Simulation summary

compound; space group; case; measured; theory; remark; result
Cu4Cd3GeBi4; P-43m; -; -; DFT (LDA); -; density of states within about 0.4 eV of the Fermi level 0.324 states/eV per atom
Y3Se2; R-3m; -; -; LAK; doubtful: it includes the strain energy of another functional's geometry; energy of formation -1.5 eV/atom
In5AlN6; P3m1; -; -; PET-OMAD-S (machine-learned potential); -; volume 15 Å³/atom
Ag9Cu; C2/m; +2% axial strain in the [001] direction; -; DFT-r2SCAN; -; "lattice constant a 19.92 Å; lattice constant b 2.874 Å; lattice constant c 5.947 Å; density 10.20 g/cm³; mean distance to the nearest neighbour 2.809 Å; shortest distance from Ag to its first shell of neighbours 2.753 Å"
HfTa2Se4; C2/m; -; -; DFT-r2SCAN; -; "density 9.820 g/cm³; mean distance to the nearest neighbour 2.626 Å; lattice constant a 14.30 Å; lattice constant b 3.489 Å; lattice constant c 6.375 Å; β of the conventional cell 114.4 °"
Cu2Co3PtAl2; Pmmm; -; -; PBEsol+DMFT; -; calculated band gap 0.0 eV
BaMn2PAs; I4mm; -; -; rMS-RPBEl; -; net moment 0.7 μB/atom
Zn4ScAlO7; P6_3/mmc; -; a = 3.243, c = 32.55 Å ((1,4)-type); DFT-r2SCAN; -; "lattice constant a 3.224 Å; lattice constant c 32.73 Å; density 5.023 g/cm³; mean distance to the nearest neighbour 1.950 Å"